When Cd5I8 (P2/m) is calculated with r2SCAN+rVV10, the bulk elastic modulus is 13 GPa.

When NaBaSnTaO6 (P4/nmm) is calculated with DFT (r2SCAN), the bulk elastic modulus is 179 GPa.

When CsY2Hf3N6 (P-3m1) is calculated with DFT (r2SCAN), the bulk elastic modulus is 158 GPa.

When LaYGe2 (Pmn2_1) is calculated with DFT-PBEsol, the bulk elastic modulus is 79 GPa.

We ran DFT (r2SCAN) on Ta (P2/m) and found that its bulk elastic modulus is 200 GPa. When Ta (Im-3m) is measured, the bulk modulus is 196 GPa (298 K).

When HfGe2MoTe3O2F16 (C2) is calculated with r2SCAN+rVV10, the bulk elastic modulus is 23 GPa.

We ran r2SCAN+rVV10 on Ag3VSe4 (P-43m) and found that its bulk elastic modulus is 24 GPa.

When Sc5CoGa2 (Pbam) is calculated with DFT (r2SCAN), the bulk elastic modulus is 78 GPa.

We ran DFT (r2SCAN) on Sc2Ti11Mo8Pt3B24 (Pmmm) and found that its bulk elastic modulus is 252 GPa.

We ran DFT (r2SCAN) on ScPt3 (P6_3/mmc) and found that its bulk elastic modulus is 216 GPa.

We ran DFT (r2SCAN) on Pd2SbAs2P (Pca2_1) and found that its bulk elastic modulus is 106 GPa.

When Ba3Sr3Mn4Cr2O18 (P321) is calculated with DFT (r2SCAN), the bulk elastic modulus is 84 GPa.

When CuMgZnTe3 (P-1) is calculated with r2SCAN+rVV10, the bulk elastic modulus is 34 GPa.

When BiAlTeO6 (P-31c) is calculated with DFT (r2SCAN), the bulk elastic modulus is 155 GPa.

We ran DFT-PBEsol on Ta6PdBi (Cmcm) and found that its bulk elastic modulus is 152 GPa.

We ran DFT (r2SCAN) on KH2PO4 (Fdd2) and found that its bulk elastic modulus is 29 GPa. As measured, KH2PO4 (tetragonal, I-42d) has a bulk modulus of 27 GPa (298 K, Reuss value from single-crystal elastic constants).

We ran DFT (r2SCAN) on RhTi3V4S14 (P3) and found that its bulk elastic modulus is 60 GPa.

We ran r2SCAN+rVV10 on CaBiO2Cl (I4mm) and found that its bulk elastic modulus is 51 GPa.

We ran DFT (r2SCAN) on BiAlF6 (R-3) and found that its bulk elastic modulus is 102 GPa.

When InZr6Sn16RuO48 (P-31m) is calculated with DFT (r2SCAN), the bulk elastic modulus is 198 GPa.

When MnCo3Si6 (P-3m1) is calculated with DFT (r2SCAN), the bulk elastic modulus is 219 GPa.

We ran DFT (r2SCAN) on NiTiN2 (I-42d) and found that its bulk elastic modulus is 192 GPa.

When K3LuF6 (Ia-3) is calculated with DFT (r2SCAN), the bulk elastic modulus is 34 GPa.

When Ba2Ca6Rh (Fm-3m) is calculated with r2SCAN+rVV10, the bulk elastic modulus is 15 GPa.